Calculated properties

When B2 NiHf in Pm-3m is calculated with mBEEF, the calculated band gap is 0.00 eV.
When HfZr₂Se₆ in P-31c ((0001) plane strained biaxially by +2%) is calculated with HSE06+D3(BJ), the calculated band gap is 1.09 eV.
When Fe₂Pd₃ in Cmcm (up-down-up-down spin configuration) is calculated with PBEsol, the calculated band gap is 0.00 eV.
We ran WC on TaNi3 in P63/mmc and found that its calculated band gap is 0.00 eV.
We ran HISS on MnFe₈Pd₂Ni in Pmm2 (+2.4% uniaxial deformation along [001]) and found that its calculated band gap is 0.00 eV.
We ran HSE06 on VNi in Pm-3m and found that its calculated band gap is 0.00 eV.
When NaP₃O₄Br₂ in Amm2 is calculated with HSE06, the calculated band gap is 1.43 eV.
We ran LDA+SOC on Sr2Pd3AgBi4 in P-4m2 and found that its calculated band gap is 0.00 eV.
We ran PBEsol on Hf₆CoTe₂ in P-62m and found that its calculated band gap is 0.00 eV.
We ran PBE0 on selenium dioxide in Pmc2₁ ((100) plane strained biaxially by -0.75%) and found that its calculated band gap is 5.90 eV.
When rock-salt scandium bismuthide in Fm-3m is calculated with HSE06, the calculated band gap is 0.00 eV.
We ran HSE06 on AuSnBi in P3m1 and found that its calculated band gap is 0.00 eV.